First-principles data

monoclinic MgAs2P2 (space group P2_1/c)
functional: r2SCAN+rVV10
remark: doubtful: it includes the strain energy of another functional's geometry
energy of mixing ΔE_mix (reference states: MgP4 and MgAs4, both in space group P21/c): 36.74 meV atom⁻¹